Crystal & Case & Theory & Remark & Result \\
\hline
bare Pt(111) & reaction [C2H3O2]* + HfCl4 → Cl* + [C2H3O2]HfCl3* at a full inhibitor layer of acetic acid (bound by AcOH → C2H3O2* + ½ H2; 7.2 per nm²), 1.67 nm² cell, gas at 10 Pa & transition-state theory on r²SCAN+rVV10 & not checked against measurements; an inhibitor lifts off the surface, over an unknown barrier; an unconfirmed saddle; includes a rearrangement of the surface; with estimated vibrations & log10(k_−1/s⁻¹) for the reverse step at 250 °C 2.2 \\
amorphous Al$_{2}$O$_{3}$ surface with an OH density of 7.2 nm⁻² & reaction O-H* + SiMe2(C2H4CF3)(NMe2) → O-SiMe2(C2H4CF3)* + HNMe2 (SiMe2(C2H4CF3)(NMe2) = (dimethylamino)dimethyl(3,3,3-trifluoropropyl)silane), lateral cell area 1.11 nm², under 10 Pa of gas & transition-state theory on rev-vdW-DF2//r²SCAN+rVV10 & this method missed its lab check on sticking probabilities; a higher saddle may lie on the way; one patch of a glass that a learned potential made; the saddle covers only part of the step; the slab has a lower form & log10(k_−1/s⁻¹) for the reverse step at 250 °C -3.4 \\
Mo(110) with a (2×1) array of threefold-coordinated O adatoms at a coverage of 0.5 ML & reaction HfCp(NMe2)3 → C11H22HfN3* + H* (by C-H scission, on the surface's metal atoms; HfCp(NMe2)3 = (cyclopentadienyl)tris(dimethylamido)hafnium), lateral cell area 1.12 nm², under 10 Pa of gas & transition-state theory on rev-vdW-DF2//r²SCAN+rVV10 & this method missed its lab check on sticking probabilities; a lower path may exist; other bonds change too; with estimated vibrations & log10(k_−1/s⁻¹) for the reverse step at 250 °C -1.5; log10 γ (γ = reaction probability per collision) at 250 °C -0.7 \\
(2×2) oxygen-covered Ru(0001) surface (¼ ML in threefold hcp sites) & reaction Hf(OtBu)4 → C16H35HfO4* + H* (by C-H scission, on the surface's metal atoms; Hf(OtBu)4 = tetrakis(tert-butoxo)hafnium), lateral cell area 1.76 nm², under 10 Pa of gas & transition-state theory on optB88-vdW//r²SCAN+rVV10 & r2SCAN+rVV10 missed its lab check on sticking probabilities; other bonds change too; with estimated vibrations & log10(k_−1/s⁻¹) for the reverse step at 250 °C 6.8 \\
clean (111) facet of Cu & reaction Mo(PhEt)2 → Mo(PhEt)* + PhEt* (Mo(PhEt)2 = bis(ethylbenzene)molybdenum), lateral cell area 1.48 nm², under 10 Pa of gas & transition-state theory on optB88-vdW//r²SCAN+rVV10 & r2SCAN+rVV10 missed its lab check on sticking probabilities; a structure isn't fully relaxed; the path was followed in a higher electronic state; the saddle covers only part of the step & log10(k_−1/s⁻¹) for the reverse step at 250 °C -1.5 \\
bare TiN(100) & reaction GaMe3 → C3H8Ga* + H* (by C-H scission, on the surface's metal atoms; GaMe3 = trimethylgallium) at a full inhibitor layer of aniline (bound by aniline → C6H6N* + ½ H2; 4.5 per nm²), 1.78 nm² cell, gas at 10 Pa & transition-state theory on r²SCAN+rVV10 & not checked against measurements; from a constrained structure, not a true saddle; other bonds change too; with estimated vibrations & log10(k_−1/s⁻¹) for the reverse step at 250 °C 11.5 \\
clean (110) facet of W & reaction WF6 → WF5* + F* at a full inhibitor layer of acetic acid (bound by AcOH → C2H3O2* + ½ H2; 7.4 per nm²), less one molecule per cell,, lateral cell area 1.48 nm², under 10 Pa of gas & transition-state theory on rev-vdW-DF2//r²SCAN+rVV10 & not checked against measurements; from a constrained structure, not a true saddle; the inhibitors move aside, over an unknown barrier; with estimated vibrations & log10(k_−1/s⁻¹) for the reverse step at 400 °C 2.7 \\
wurtzite CoO(0001) with 5.7 bridging OH per nm² (a model of native cobalt oxide) & reaction [C4H9O3P]H* + MoCl5 → [C4H9O3P]MoCl4* + HCl at a full inhibitor layer of butylphosphonic acid (bound by BuPO3H2 → PC4H10O3* + H*; 2.8 per nm²), lateral cell area 1.40 nm², under 10 Pa of gas & transition-state theory on r²SCAN+rVV10 & not checked against measurements; a chelated product may be lower; an unconfirmed saddle; its electronic state is in doubt; with estimated vibrations & log10(k_−1/s⁻¹) for the reverse step at 400 °C 12.8 \\
Si(100)-(2×1), with one H on each dimer atom, carrying the product of Si-H* + MoO2Cl2 → Si-MoO2Cl* + HCl (with one of its O inserted into a bond of the surface) & reaction MoOCl(μ-O)* + H2 → MoHCl(OH)(μ-O)*, lateral cell area 1.18 nm², under 10 Pa of gas & transition-state theory on r²SCAN+rVV10 & not checked against measurements; a barrierless path may exist; a spin crossing wasn't calculated; its electronic state is in doubt; the path runs on past a lower product; the path was followed in a higher electronic state; the precursor's own reaction is doubtful & log10(k_−1/s⁻¹) for the reverse step at 250 °C 1.5 \\
clean (111) facet of Rh & reaction Ru(tmm)(CO)3 → C7H5O3Ru* + H* (by C-H scission; Ru(tmm)(CO)3 = tricarbonyl(trimethylenemethane)ruthenium) at a full inhibitor layer of (dimethylamino)trimethylsilane (bound by SiMe3(NMe2) → SiC5H14N* + ½ H2; 2.0 per nm²), less one molecule per cell,, lateral cell area 0.99 nm², under 10 Pa of gas & transition-state theory on rev-vdW-DF2//r²SCAN+rVV10 & not checked against measurements; its electronic state is in doubt; r2SCAN+rVV10's magnetism here may be an artefact; with estimated vibrations & log10(k_−1/s⁻¹) for the reverse step at 250 °C 7.0; log10 γ (γ = reaction probability per collision) at 250 °C 0.0 \\
amorphous Si$_{2}$N$_{2}$O slab bearing NH$_{2}$ (1.7 nm⁻²), OH (3.4 nm⁻²) and NH (3.4 nm⁻²) & reaction N-H* + MoCl5 → N-MoCl4* + HCl, lateral cell area 1.18 nm², under 10 Pa of gas & transition-state theory on HSE06-D3(BJ)//r²SCAN+rVV10 & r2SCAN+rVV10 missed its lab check on sticking probabilities; its edge-sharing tetrahedra may be unusually reactive; one patch of a glass that a learned potential made; the adsorbed by-product has given its proton to another atom; the slab has a lower form; with estimated vibrations & log10(k_−1/s⁻¹) for the reverse step at 250 °C 1.0 \\
amorphous HfO$_{2}$ surface with an OH density of 6.7 nm⁻² & reaction O-H* + Hf(OiPr)4 → O-Hf(OiPr)3* + iPrOH (Hf(OiPr)4 = tetraisopropoxohafnium) at a full inhibitor layer of (dimethylamino)trimethylsilane (bound by SiMe3(NMe2) + H* → SiC3H9* + C2H7N; 2.5 per nm²), lateral cell area 1.19 nm², under 10 Pa of gas & transition-state theory on r²SCAN+rVV10 & not checked against measurements; a surface atom is drawn up, over an unknown barrier; from a constrained structure, not a true saddle; one patch of a glass that a learned potential made; the top may be a constrained point on the way into the layer; with estimated vibrations & log10(k_−1/s⁻¹) for the reverse step at 250 °C 9.8; log10 γ (γ = reaction probability per collision) at 250 °C -11.2 \\